At the HSE06 level, CdHg2S5Zn2 (Imm2) (at the lattice parameters of CdHg2Zn2Se5) shows a calculated band gap of 1.14 eV.
According to r²SCAN+rVV10, As2B3Sb (Imm2) ((010) plane strained biaxially by +1.2%) has a calculated band gap of 1.03 eV.
At the PBEsol+DMFT level, Ge4HfNi2Ta (P4mm) shows a calculated band gap of 0.00 eV.
At the evGW@r²SCAN level, As2BaHfO8 (C2/m) shows a calculated band gap of 7.77 eV.